DFT results

crystal, symmetry, system, theory, remark, result
RC for the gas-phase protolysis Sc(N(CH3)2)3 + CH3OH → Sc(N(CH3)2)2(CH3O) + HN(CH3)2, -, in the singlet electronic state, ωB97X-D3(BJ), -, Sc–N distance (bond broken in the reaction) 2.02 Å; Mayer bond order of the Sc–N bond broken in the reaction 0.83; H–O distance (bond broken in the reaction) 0.97 Å; Mayer bond order of the H–O bond broken in the reaction 0.92; Sc-O bond distance (bond that forms during the reaction) 2.24 Å; Sc-O MBO (bond formed on reaction) 0.32
wurtzite GaN, P63mc, "W on Ga's site, charge +2, spin 1/2, about Cs symmetry, nucleus: Ga with 4 N at 1.92 to 2.00 Å, 3.27 Å from the atom with the most spin, mean of 2 alike", PBEsol on HSE06 geometries, the isotropic part lacks core polarization, Fermi contact term for ⁶⁹Ga 140 MHz; anisotropic part (A∥ − a_iso)/2 of the ⁶⁹Ga hyperfine interaction 7.29 MHz
diamond-cubic Ge, Fd-3m, "Ga on Ge's site next to S on Ge's site, at the measured lattice, charge +1", r²SCAN, -, "mean net Bader charge of 3 germanium atoms located 3.1 Å from the center of the defect (algebraically lower of 2 site types there) -0.10 e; average Bader charge of 3 Ge atoms 3.1 Å from the defect center (higher-valued of 2 types at that distance) 0.23 e; Ge Bader charge (mean of 4 atoms, 4.2 Å from defect centre) 0.00 e; Ge Bader charge (mean of 3 atoms, 5.0 Å from defect centre) 0.00 e; Ge Bader charge (mean of 3 atoms, 5.1 Å from defect centre) 0.00 e"
"adsorbed HCN on tetragonal WSi2(112) (Si termination, Si precoverage 14.5 nm⁻²)", -, supercell area of 1.24 nm², rev-vdW-DF2, this method missed its lab check on clean surfaces; an adsorbed state may be short-lived; the search may have missed a lower arrangement of the layer, adsorption energy (negative values indicate binding) -1.68 eV
amorphous Ga-Zn oxide (Ga:Zn = 2:1), -, "O atom (bonded to 2 Ga and 1 Zn; 3.99 Å from the defect) at interstitial H (charge -1; as a hydroxyl; nearest metals Ga at 2.4 Å, Zn at 2.6 Å, Zn at 2.7 Å, Zn at 3.1 Å and Ga at 3.2 Å)", r²SCAN, such values missed their lab check; a learned potential made the glass; metals trap two of the electrons, nuclear quadrupole coupling constant C_Q of ¹⁷O 4.60 MHz; electric-field-gradient (EFG) asymmetry η 0.30
CH2CH2OH adsorbed on Ru(0001) precovered with 1.3 hfac per nm², -, "1.59 nm² cell, hfac: hexafluoroacetylacetonate", rev-vdW-DF2, this method missed its lab check on clean surfaces, "ΔEf (vs. CH4(g), H2O(g), H2(g)) 0.80 eV"
polar orthorhombic ZrO2 (space group 29) with cation-site La at 6.25% and compensating O vacancies on 1.56% of the O sublattice, -, "biaxially strained (+1%) (001) film, single Zr30La2O63 SQS, coherent polarization reversal by exchange of the polar and nonpolar spacer layers", LDA, the same calculation in r2SCAN+rVV10 missed its lab check; real films switch at far lower fields, "homogeneous-switching coercive field from the path's steepest slope, forward 10.8 MV/cm; backward intrinsic coercive field (maximum-slope estimate from the switching path) 31.5 MV/cm"
amorphous In-Ga oxide (In:Ga = 1:1), -, "O atom (bonded to 2 In and 1 Ga at 1.83 to 2.17 Å), defect-free, quenched sample 7", LAK on r2SCAN geometries, "such values missed their lab check; a learned potential made the glass; the sign means little, as η is near 1", nuclear quadrupole coupling constant C_Q of ¹⁷O 4.03 MHz
tin substituted for titanium at the (113) twin boundary in C54-structured TiSi2, -, "1 solute atom per 0.72 nm², axes chosen with a < b < c", r²SCAN, not checked against measurements; the solute relaxes over 1 Å off that site, "minimum segregation energy over all sites, relative to a substitutional site in bulk TiSi2 (negative if bound) -2.07 eV"
monoclinic HfO2, P21/c, "Lu–Nb complex (Lu_{Hf}–Nb_{Hf}), charge 0, atom: Nb with 7 O at 1.89 to 2.25 Å, part of the defect", r2SCAN ΔSCF, "such values missed their lab check, which had only other elements", Nb 3d XPS chemical shift vs. Nb on the Hf site (q = +1) -0.30 eV; Nb 3d initial-state CLS vs. Nb_Hf (q = +1) -0.32 eV; final-state contribution to the Nb 3d core-level shift relative to Nb on the Hf site in charge state +1 0.02 eV
non-crystalline In–Ga–Zn oxide with [In]:[Ga]:[Zn] = 2:3:1, -, "O atom (neighbours Zn at 1.98 Å (which has 4 O), In at 2.08 Å (4 O), Ga at 2.20 Å (4 O), In at 2.39 Å (6 O); 1.7 Å from the defect) at an O vacancy with one H 4.0 Å away (charge 0; as H on metal; the missing O was bonded to 2 In and 2 Ga; the metals nearest to the vacant site are In at 1.7 Å, Zn at 1.8 Å, Ga at 2.2 Å, Ga at 3.2 Å and Ga at 3.6 Å)", r²SCAN, a learned potential made the glass; it may ionize in a larger cell; this form is never the stable one in HSE06, s-projected atomic spin population (PAW sphere) 0.006 electrons; on-site p spin magnetisation within the PAW radius 0.093 electrons
step in which adsorbed Al(C2H5)2 and adsorbed RuF5 react to give adsorbed Al(C2H5)2F and adsorbed RuF4 on Al/Ru-terminated RuAl(110), -, -, rev-vdW-DF2, this method missed its lab check; a lower minimum lies just before the saddle; no saddle was found on the path; further bonds break past the saddle; the top lies below the separated reactants or products, "barrier along the proposed path, relative to the separately adsorbed reactants -0.33 eV"
As2Se3 in non-crystalline form, -, "reaction As-Se + HF → As-F + H-Se of one molecule with one As-Se bond, site selected for a low-lying product state, As–Se distance 2.43 Å, first shell of 3 Se for the attacked As and 2 As for the leaving Se, As–Se–As = 88°", r2SCAN+rVV10, a learned potential made the glass; other bonds change too; the highest of 3 saddles, "zero-point energy (ZPE) contribution to the transition state energy, referenced to the isolated molecule and the empty glass -0.05 eV"
perovskite SrZrO3 with 1 substitutional Zn_Zr and 1 V_O in 8 formula units, -, "minimum-energy configuration among those examined, symmetry P1, at zero applied stress", HSE06 on r2SCAN+rVV10 geometries, not checked against measurements, computed bandgap energy 3.8 eV
bulk LaF3, P-3c1, etch reaction LaF3(s) + 2 H2O(g) → LaF(OH)2(g) + 2 HF(g), RPBE//r2SCAN+rVV10, only r2SCAN+rVV10 has a lab check's verdict, overall reaction energy per removed atom 3.85 eV
non-crystalline In–Ga–Zn oxide with [In]:[Ga]:[Zn] = 3:2:1, -, "In atom (neighbours O at 2.04, 2.06, 2.20, 2.24 and 2.33 Å; nearest metal In at 2.95 Å), quenched structure 8, no defects", HSE06 ΔSCF on r2SCAN geometries, not checked against measurements; a learned potential made the glass, In 3d binding energy relative to the average for indium in the defect-free film -0.06 eV
amorphous In2O3, -, "O atom (bonded to 3 In; 3.27 Å from the defect) (the higher in coupling of 2 such) at interstitial H (charge -1; as a hydroxyl; nearest metals In at 2.7 Å, In at 2.8 Å, In at 2.9 Å, In at 3.2 Å and In at 3.7 Å)", HSE06 on r2SCAN geometries, "such values missed their lab check; a learned potential made the glass; metals trap two of the electrons, and in HSE06 such forms are almost never as stable as charge +1", nuclear quadrupole coupling constant C_Q of ¹⁷O 6.55 MHz
"(Sr, Nb) co-doped monoclinic HfO2 (P21/c) with 3.12% Sr and 6.25% Nb on the cation sites", -, "σ = 0, single SQS configuration, Hf29Nb2SrO64", r2SCAN+rVV10, not checked against measurements, mean high-frequency relative permittivity 4.68
CHCHCH on the (111) surface of platinum, -, -, r2SCAN+rVV10//rev-vdW-DF2, the same calculation in rev-vdW-DF2 missed its lab check, formation energy referenced to gas-phase CH4 and H2 2.91 eV
Si dangling bond back-bonded to three Si atoms near the Al2O3/Si(001) interface, -, "0.5 Å into the Si from interface 2, the lower (001) face of Si against Al2O3, total charge 0, reaction: among the atoms of Si• + HCl, a step that breaks O-H", HISS, "one path at one site in one model; a more direct path may be much lower; an end point may not be fully relaxed; more than one step, with one saddle converged; not checked against measurements", apparent activation energy relative to the separated neutral dangling bond and gas-phase HCl 0.84 eV
monoclinic ZrO2, P21/c, "Ge–Hf complex (Ge_{Zr}–Hf_{Zr}), charge -1, spin 1/2, about C1 symmetry, nucleus: O with 3 Zr at 2.10 to 2.21 Å, 2.46 Å from the atom with the most spin", HSE06, this charge is never the stable one, smallest-magnitude principal value of the ¹⁷O hyperfine tensor -27.6 MHz; ¹⁷O HFC principal value Aii (second largest in magnitude) -27.6 MHz; principal component of A(¹⁷O) with the largest absolute value -51.4 MHz; core correction A1c to the ¹⁷O Fermi-contact hyperfine coupling 6.02 MHz
second intermediate in Hf–O bond cleavage of Hf(OH)3-OHf(OH)3 (HfO2 cluster model) by H3PO4 in water, -, "2 further explicit waters, etchant at 1 mol/L, a path on which the metal first binds the new group; at this point: with the bond whole and a new group other than water on the metal", B3LYP-D4/C-PCM, -, Hf–O distance to the leaving group 1.991 Å
"coherent, periodic (001) multilayer of perovskite-phase SrTiO3 and LaScO3", -, "period of 1 + 1 cation planes, relaxed to zero stress, Pc symmetry", r2SCAN+rVV10, not checked against measurements, mean bond distance around Sr 2.702 Å; length of the shortest bond to any strontium atom 2.449 Å; effective coordination number of Sr 8.7; Δr_max(Sr) from the ideal site 0.05 Å; mean bond distance around La 2.569 Å; length of the shortest bond to any lanthanum atom 2.357 Å
Li diffusion along the Σ5 (210)[001] symmetric tilt grain boundary in fcc Rh, -, -, RPBE, the same calculation in r2SCAN missed its lab check, energy of the segregated solute minus that at its most stable site in bulk Rh -0.24 eV